Relaxed structures from a DFT study of Be on Al's site at the Al core of the 30° Shockley partial in AlSb (F-43m)

They can include metastable forms and reference structures, such as a clean host or a free molecule. Learned potentials proposed many of the starting structures, and made any amorphous part.

The defect in the dipole's cell (Al287BeSb288, charge +1), relaxed in r2SCAN:
576
Lattice="23.3494 -21.4254 1.0394 22.1577 21.4254 -0.9375 0 0 17.4789" pbc="T T T"
Sb 13.612 10.244 -0.394
Al 16.152 11.131 -0.267
Al 31.3 11.131 -0.337
Sb 18.731 6.683 -0.209
Sb 26.311 6.67 -0.17
Al 21.259 7.565 -0.171
Al 28.823 7.563 -0.223
Sb 21.229 10.239 -0.193
Sb 28.791 10.231 -0.239
Al 23.754 11.124 -0.185
Sb 16.18 13.817 -0.247
Sb 23.753 13.799 -0.154
Al 18.719 14.704 -0.17
Al 26.272 14.688 -0.185
Sb 23.87 3.105 -0.079
Al 18.803 4.011 -0.133
Al 26.38 3.999 -0.096
Sb 18.783 17.382 -0.088
Sb 26.297 17.363 -0.107
Al 21.324 18.288 -0.055
Sb 14.121 -0.491 0.138
Al 24.009 0.435 0.054
Al 16.577 0.454 0.053
Al 14.144 -3.173 0.298
Al 29.256 -3.131 0.283
Sb 31.908 -7.573 0.435
Al 11.688 -6.873 0.494
Al 34.44 -6.638 0.54
Sb 11.714 -4.242 0.505
Sb 34.47 -3.93 0.458
Sb 9.139 -7.639 0.635
Al 6.643 -3.153 0.765
Al 37.029 -3.052 0.892
Sb 6.694 -0.461 0.921
Al 4.245 0.484 1.028
Sb 44.869 -0.456 1.135
Al 42.366 0.461 1.187
Sb 37.171 -0.381 1.293
Sb 4.607 3.14 1.31
Al 7.176 4.006 1.39
Al 37.6 4.079 1.543
Sb 7.236 6.686 1.494
Sb 37.618 6.741 1.635
Al 9.788 7.539 1.704
Sb 12.441 3.07 1.827
Sb 35.081 3.278 1.812
Al 32.585 7.635 1.814
Sb 32.57 10.29 1.833
Al 12.343 11.16 1.767
Sb 14.912 6.678 1.872
Sb 17.429 10.245 1.93
Sb 10.434 -0.673 1.994
Al 14.969 4.001 1.957
Al 30.156 4.018 2.033
Sb 22.527 6.673 2.023
Sb 30.094 6.689 1.953
Al 17.448 7.567 1.961
Al 25.047 7.559 2.016
Sb 25.012 10.231 1.997
Al 19.963 11.131 1.989
Al 27.53 11.117 1.955
Sb 19.977 13.809 2.018
Sb 27.52 13.787 1.984
Al 22.506 14.699 2.04
Sb 20.079 3.114 2.077
Sb 27.655 3.111 2.091
Al 22.6 4 2.095
Sb 22.557 17.376 2.123
Al 25.082 18.282 2.105
Sb 25.29 -0.462 2.248
Sb 32.737 -0.456 2.191
Al 27.789 0.441 2.235
Al 22.903 -17.391 2.337
Sb 17.739 -0.451 2.297
Al 12.821 0.443 2.254
Al 20.247 0.446 2.254
Sb 20.377 -18.291 2.36
Sb 22.986 -14.716 2.43
Al 25.514 -13.829 2.447
Sb 22.927 -4.018 2.383
Al 17.881 -3.124 2.406
Al 25.446 -3.132 2.396
Al 17.971 -13.806 2.488
Sb 25.542 -11.151 2.481
Sb 17.976 -11.135 2.525
Al 28.074 -10.269 2.533
Al 20.492 -10.25 2.479
Sb 20.47 -7.577 2.466
Sb 28.068 -7.59 2.508
Al 15.424 -6.708 2.546
Al 22.988 -6.691 2.453
Sb 15.38 -4.033 2.498
Sb 30.558 -4.021 2.501
Al 30.599 -6.701 2.593
Al 10.399 -3.288 2.615
Al 33.079 -3.088 2.561
Al 35.056 0.738 2.607
Sb 33.165 -11.188 2.695
Al 12.944 -10.295 2.661
Sb 12.925 -7.631 2.704
Sb 35.716 -7.565 2.752
Al 7.875 -6.76 2.835
Sb 7.884 -4.096 2.899
Al 38.264 -6.702 2.967
Sb 38.326 -4.019 3.045
Al 8.155 0.452 2.996
Al 40.889 -3.139 3.148
Sb 3.075 -0.461 3.218
Al 0.584 0.461 3.266
Sb 41.142 -0.469 3.361
Al 38.653 0.426 3.43
Sb 8.498 3.078 3.56
Sb 38.8 3.117 3.707
Al 36.376 7.615 3.841
Al 11.076 3.904 3.944
Sb 11.073 6.609 3.919
Al 33.875 4.192 4.008
Sb 33.835 6.828 3.999
Al 13.608 7.545 4.033
Sb 13.612 10.241 3.976
Al 31.309 11.146 4.037
Al 28.831 7.573 4.141
Sb 28.798 10.243 4.131
Al 16.151 11.13 4.104
Sb 16.176 13.815 4.123
Sb 16.258 3.111 4.183
Sb 31.435 3.116 4.2
Al 18.793 4.001 4.242
Sb 18.724 6.676 4.163
Sb 26.319 6.675 4.2
Al 21.254 7.563 4.2
Sb 21.229 10.24 4.178
Al 23.755 11.128 4.185
Sb 23.763 13.806 4.216
Al 18.716 14.696 4.206
Al 26.286 14.698 4.185
Sb 23.88 3.11 4.291
Al 26.389 4.003 4.269
Sb 18.776 17.373 4.293
Sb 26.336 17.378 4.263
Al 21.313 18.281 4.322
Sb 21.541 -0.453 4.434
Sb 29.032 -0.461 4.449
Al 16.413 0.447 4.449
Al 24.043 0.441 4.427
Al 31.526 0.427 4.396
Sb 24.157 -18.288 4.515
Al 26.696 -17.388 4.54
Al 19.148 -17.393 4.573
Sb 26.778 -14.712 4.635
Al 21.732 -13.822 4.624
Sb 24.258 -7.582 4.646
Sb 19.153 -4.018 4.589
Sb 26.729 -4.026 4.602
Al 21.663 -3.125 4.561
Al 29.251 -3.126 4.649
Sb 13.883 -0.472 4.563
Sb 19.214 -14.715 4.658
Al 29.318 -13.83 4.708
Sb 21.75 -11.144 4.661
Sb 29.357 -11.146 4.731
Al 16.725 -10.253 4.722
Al 24.274 -10.258 4.663
Sb 16.7 -7.584 4.716
Al 19.211 -6.691 4.653
Al 26.785 -6.701 4.678
Al 14.101 -3.142 4.672
Sb 14.218 -11.157 4.819
Sb 31.915 -7.565 4.798
Sb 34.484 -3.912 4.795
Al 31.897 -10.262 4.854
Al 11.63 -6.699 4.871
Al 34.447 -6.622 4.898
Sb 11.593 -4.001 4.888
Sb 9.13 -7.614 5.009
Al 6.707 -3.161 5.131
Al 37.071 -3.103 5.232
Sb 6.965 -0.477 5.236
Al 35.126 0.732 5.234
Al 4.433 0.453 5.366
Sb 44.836 -0.464 5.531
Sb 37.446 -0.47 5.642
Al 42.352 0.46 5.584
Sb 4.63 3.125 5.671
Al 7.19 3.997 5.74
Al 37.624 4.1 5.926
Sb 7.245 6.68 5.852
Sb 37.637 6.755 6.008
Sb 35.135 3.248 6.133
Al 9.793 7.54 6.066
Al 12.342 11.164 6.134
Sb 12.4 3.044 6.219
Sb 14.899 6.66 6.246
Al 32.58 7.641 6.203
Sb 32.568 10.295 6.214
Al 14.946 3.976 6.335
Sb 30.092 6.689 6.321
Al 17.437 7.557 6.332
Sb 17.425 10.238 6.3
Al 27.529 11.113 6.326
Sb 20.086 3.116 6.444
Al 30.154 4.017 6.361
Sb 22.529 6.674 6.392
Al 25.048 7.558 6.383
Sb 25.012 10.23 6.367
Al 19.96 11.126 6.36
Sb 19.977 13.805 6.39
Sb 27.515 13.782 6.36
Al 22.507 14.699 6.408
Sb 32.993 -0.383 6.535
Sb 27.655 3.11 6.462
Al 22.605 4.002 6.462
Sb 22.562 17.376 6.49
Al 25.087 18.287 6.464
Sb 17.765 -0.456 6.601
Sb 25.294 -0.459 6.64
Al 20.264 0.447 6.591
Al 27.796 0.441 6.622
Sb 20.391 -18.291 6.742
Al 22.914 -17.386 6.715
Sb 22.988 -14.711 6.802
Al 25.515 -13.816 6.818
Sb 20.472 -7.572 6.842
Al 22.991 -6.689 6.827
Sb 15.382 -4.038 6.84
Sb 22.93 -4.015 6.761
Al 17.882 -3.127 6.762
Al 25.45 -3.13 6.769
Al 12.667 0.424 6.806
Al 17.99 -13.796 6.86
Sb 17.983 -11.127 6.901
Sb 25.548 -11.139 6.851
Al 28.081 -10.256 6.904
Al 20.499 -10.245 6.853
Sb 28.082 -7.574 6.876
Al 15.43 -6.711 6.902
Sb 30.593 -3.994 6.857
Al 33.119 -3.045 6.899
Al 12.941 -10.289 7.003
Sb 12.927 -7.629 7.001
Al 30.617 -6.68 6.955
Sb 33.166 -11.187 7.061
Sb 35.713 -7.561 7.117
Al 7.87 -6.77 7.221
Al 10.375 -3.285 7.191
Al 38.264 -6.715 7.344
Sb 7.863 -4.109 7.308
Sb 38.324 -4.032 7.426
Al 40.883 -3.14 7.528
Sb 3.112 -0.453 7.524
Al 0.612 0.462 7.606
Al 8 0.48 7.551
Sb 10.369 -0.667 7.806
Sb 41.127 -0.467 7.772
Al 38.664 0.502 7.813
Sb 8.46 3.109 7.95
Sb 38.812 3.162 8.105
Al 36.381 7.629 8.214
Al 11.054 3.92 8.325
Al 33.869 4.104 8.321
Sb 11.064 6.62 8.291
Sb 13.61 10.245 8.343
Sb 33.863 6.761 8.354
Al 13.603 7.549 8.402
Al 31.3 11.132 8.417
Sb 16.278 3.111 8.549
Sb 18.729 6.685 8.531
Al 28.824 7.562 8.511
Sb 21.228 10.24 8.549
Sb 28.792 10.23 8.502
Al 16.153 11.127 8.475
Sb 16.181 13.811 8.497
Sb 31.412 3.146 8.562
Al 18.801 4.012 8.607
Al 26.387 4.001 8.637
Sb 26.312 6.671 8.571
Al 21.258 7.566 8.569
Al 23.753 11.125 8.555
Sb 23.753 13.8 8.588
Al 18.72 14.701 8.578
Al 26.272 14.689 8.557
Sb 26.296 17.364 8.636
Al 31.643 0.488 8.684
Sb 23.876 3.107 8.662
Sb 18.783 17.381 8.669
Al 21.325 18.286 8.694
Sb 21.502 -0.451 8.812
Sb 29.14 -0.452 8.795
Al 24.015 0.437 8.803
Al 16.573 0.455 8.793
Sb 24.164 -18.288 8.89
Al 26.705 -17.391 8.902
Al 21.651 -3.122 8.931
Sb 14.119 -0.492 8.877
Al 19.172 -17.381 8.954
Sb 19.221 -14.706 9.034
Sb 26.781 -14.714 8.997
Al 21.739 -13.816 8.998
Sb 21.758 -11.14 9.033
Al 24.281 -10.252 9.035
Sb 24.27 -7.575 9.016
Al 19.2 -6.686 9.025
Al 26.798 -6.691 9.046
Sb 19.138 -4.012 8.961
Sb 26.751 -4.013 8.969
Al 14.143 -3.173 9.039
Al 29.28 -3.124 9.008
Al 29.323 -13.841 9.072
Sb 29.358 -11.154 9.099
Al 16.716 -10.25 9.095
Sb 16.685 -7.578 9.09
Sb 14.197 -11.13 9.19
Al 31.897 -10.268 9.222
Sb 31.911 -7.569 9.167
Al 11.689 -6.874 9.239
Sb 11.713 -4.244 9.246
Sb 34.464 -3.923 9.158
Al 34.443 -6.637 9.27
Sb 9.139 -7.638 9.382
Al 6.643 -3.153 9.507
Al 37.035 -3.138 9.602
Sb 6.693 -0.46 9.666
Al 4.244 0.484 9.776
Sb 44.88 -0.458 9.901
Sb 37.361 -0.46 9.953
Al 42.383 0.464 9.966
Sb 4.605 3.14 10.052
Al 7.175 4.006 10.13
Sb 7.235 6.686 10.234
Al 35.107 0.739 10.443
Al 37.676 4.101 10.363
Sb 37.63 6.758 10.382
Al 9.787 7.539 10.443
Sb 35.125 3.335 10.543
Al 12.341 11.158 10.505
Sb 12.44 3.07 10.566
Sb 14.911 6.679 10.611
Al 32.599 7.607 10.564
Sb 32.577 10.268 10.579
Sb 10.434 -0.673 10.732
Al 14.968 4.002 10.695
Sb 30.098 6.691 10.691
Al 17.446 7.567 10.702
Sb 17.428 10.246 10.674
Sb 25.012 10.232 10.736
Al 19.961 11.131 10.731
Al 27.53 11.116 10.694
Sb 27.52 13.786 10.724
Sb 20.078 3.114 10.815
Sb 27.66 3.109 10.829
Al 22.598 4.001 10.831
Al 30.153 4.024 10.752
Sb 22.525 6.674 10.762
Al 25.045 7.56 10.754
Sb 19.976 13.809 10.764
Al 22.505 14.699 10.783
Al 25.082 18.281 10.849
Sb 22.556 17.375 10.871
Sb 17.735 -0.452 11.036
Sb 25.327 -0.457 10.984
Sb 32.842 -0.45 10.988
Al 12.82 0.443 10.993
Al 20.241 0.446 10.992
Al 27.839 0.441 10.959
Sb 20.382 -18.287 11.135
Al 22.91 -17.388 11.093
Sb 22.936 -4.013 11.123
Al 17.879 -3.125 11.146
Al 25.458 -3.128 11.133
Sb 22.989 -14.713 11.176
Al 17.987 -13.799 11.239
Al 25.518 -13.825 11.188
Sb 25.547 -11.146 11.222
Al 20.497 -10.246 11.221
Sb 20.475 -7.573 11.205
Sb 28.078 -7.58 11.246
Al 22.994 -6.687 11.192
Sb 15.379 -4.035 11.238
Sb 30.581 -4.008 11.235
Sb 17.981 -11.13 11.268
Al 28.079 -10.262 11.273
Al 15.423 -6.71 11.288
Al 30.613 -6.695 11.329
Al 33.123 -3.123 11.302
Sb 33.163 -11.188 11.434
Al 12.946 -10.301 11.418
Sb 12.925 -7.636 11.449
Al 10.4 -3.288 11.356
Sb 35.711 -7.566 11.489
Al 7.875 -6.759 11.578
Sb 7.885 -4.095 11.64
Al 38.26 -6.713 11.712
Al 8.159 0.454 11.736
Sb 38.312 -4.026 11.796
Al 40.868 -3.127 11.893
Sb 3.073 -0.462 11.969
Al 0.582 0.461 12.028
Sb 41.061 -0.444 12.114
Al 38.605 0.586 12.187
Sb 8.5 3.079 12.299
Sb 38.724 3.227 12.621
Al 36.413 7.577 12.637
Al 11.077 3.905 12.683
Sb 11.074 6.61 12.658
Sb 33.865 6.767 12.738
Sb 13.611 10.243 12.715
Al 33.864 4.117 12.798
Al 13.608 7.547 12.772
Al 16.149 11.134 12.847
Al 31.312 11.137 12.777
Sb 16.257 3.111 12.921
Sb 18.724 6.676 12.902
Sb 26.318 6.675 12.937
Al 21.253 7.562 12.939
Al 28.829 7.573 12.88
Sb 21.229 10.238 12.917
Sb 28.798 10.242 12.868
Al 23.755 11.127 12.925
Sb 16.171 13.822 12.872
Al 18.71 14.707 12.947
Al 26.287 14.696 12.925
Sb 23.876 3.108 13.025
Sb 31.405 3.149 12.954
Al 18.792 4.001 12.98
Al 26.383 4.004 13.002
Sb 23.765 13.804 12.956
Sb 18.762 17.388 13.037
Sb 26.339 17.376 13.002
Al 21.303 18.286 13.063
Sb 21.541 -0.455 13.165
Sb 29.083 -0.463 13.183
Al 16.41 0.447 13.188
Al 24.043 0.439 13.15
Al 31.562 0.497 13.155
Sb 24.16 -18.288 13.267
Al 19.104 -17.393 13.334
Al 26.698 -17.388 13.284
Sb 19.152 -4.022 13.327
Sb 26.741 -4.02 13.34
Al 21.662 -3.127 13.297
Sb 13.881 -0.473 13.302
Sb 19.208 -14.714 13.414
Sb 26.777 -14.712 13.377
Al 21.725 -13.821 13.368
Al 29.316 -13.832 13.448
Sb 21.75 -11.144 13.403
Al 24.274 -10.256 13.403
Sb 24.262 -7.579 13.386
Al 19.209 -6.695 13.393
Al 26.791 -6.698 13.417
Al 14.1 -3.143 13.412
Al 29.27 -3.134 13.39
Sb 29.354 -11.149 13.471
Al 16.72 -10.263 13.468
Sb 16.698 -7.592 13.456
Sb 31.907 -7.572 13.542
Sb 14.22 -11.187 13.567
Al 31.894 -10.269 13.594
Al 11.629 -6.7 13.613
Al 34.442 -6.653 13.648
Sb 11.592 -4.002 13.628
Sb 34.463 -3.943 13.556
Sb 9.132 -7.621 13.747
Al 6.708 -3.159 13.871
Al 37.029 -3.13 13.979
Sb 6.971 -0.476 13.976
Al 4.441 0.453 14.107
Sb 37.316 -0.458 14.318
Sb 44.789 -0.457 14.275
Al 42.292 0.474 14.344
Sb 4.636 3.125 14.412
Al 7.193 3.998 14.48
Sb 7.246 6.68 14.591
Be 37.622 4.12 14.712
Sb 37.629 6.583 14.759
Al 9.793 7.539 14.806
Al 35.1 0.796 14.894
Sb 35.272 3.385 14.926
Al 32.594 7.612 14.942
Sb 32.574 10.273 14.944
Al 12.342 11.16 14.877
Sb 12.401 3.044 14.959
Sb 14.899 6.661 14.985
Sb 17.425 10.238 15.039
Al 14.947 3.977 15.074
Al 30.124 4.031 15.133
Sb 22.528 6.672 15.13
Sb 30.09 6.697 15.061
Al 17.438 7.557 15.071
Al 25.048 7.557 15.121
Sb 25.011 10.229 15.105
Al 19.959 11.127 15.097
Al 27.529 11.111 15.064
Sb 19.977 13.806 15.124
Sb 27.516 13.78 15.099
Al 22.507 14.699 15.145
Sb 20.084 3.114 15.181
Sb 27.636 3.108 15.197
Al 22.603 4 15.2
Sb 22.562 17.376 15.224
Al 25.088 18.287 15.2
Sb 17.764 -0.458 15.338
Al 20.264 0.445 15.325
Al 27.78 0.439 15.341
Sb 25.282 -0.465 15.36
Sb 32.843 -0.442 15.374
Sb 20.372 -18.282 15.494
Al 22.899 -17.387 15.458
Sb 22.982 -14.712 15.545
Sb 22.926 -4.021 15.497
Al 17.881 -3.129 15.5
Al 25.446 -3.135 15.505
Al 12.669 0.425 15.546
Al 17.927 -13.83 15.608
Al 25.509 -13.819 15.559
Sb 17.968 -11.154 15.642
Sb 25.544 -11.142 15.592
Al 20.483 -10.26 15.593
Al 28.077 -10.261 15.645
Sb 20.465 -7.584 15.581
Sb 28.076 -7.58 15.618
Al 15.428 -6.714 15.641
Al 22.985 -6.696 15.565
Sb 15.381 -4.041 15.578
Sb 30.579 -4.006 15.613
Al 12.945 -10.299 15.743
Sb 12.927 -7.637 15.739
Al 30.611 -6.693 15.704
Al 33.121 -3.117 15.692
Sb 33.165 -11.188 15.802
Sb 35.711 -7.566 15.867
Al 10.376 -3.284 15.93
Al 7.87 -6.77 15.956
Sb 7.865 -4.11 16.046
Al 38.253 -6.694 16.089
Sb 38.296 -4.005 16.185
Al 40.856 -3.119 16.268
Sb 3.109 -0.453 16.255
Al 0.608 0.462 16.331
Al 8.004 0.482 16.29
Sb 10.372 -0.666 16.547
Sb 40.996 -0.437 16.508
Al 38.507 0.562 16.62
Sb 8.463 3.11 16.69
Sb 38.703 3.229 16.719
Al 36.396 7.596 16.914
Sb 11.065 6.621 17.031
Al 11.056 3.921 17.065
Al 33.865 4.102 17.104
Sb 33.861 6.761 17.108
Al 13.604 7.548 17.143
Sb 16.279 3.111 17.288
Sb 31.395 3.149 17.303
Sb 21.498 -0.453 17.545
Sb 29.042 -0.464 17.536
Al 31.511 0.493 17.502
Sb 24.167 -18.29 17.622
Al 26.706 -17.391 17.639
Al 19.091 -17.396 17.688
Sb 26.781 -14.715 17.735
Al 21.72 -13.824 17.737
Sb 19.135 -4.016 17.698
Sb 26.732 -4.025 17.709
Al 21.648 -3.125 17.668
Sb 19.205 -14.718 17.769
Al 29.323 -13.843 17.811
Sb 29.356 -11.157 17.839
Sb 21.749 -11.148 17.771
Al 16.708 -10.256 17.83
Al 24.272 -10.259 17.774
Sb 16.682 -7.583 17.828
Sb 24.26 -7.583 17.755
Al 19.196 -6.69 17.763
Al 26.786 -6.701 17.788
Sb 14.198 -11.155 17.924
Al 31.895 -10.27 17.963
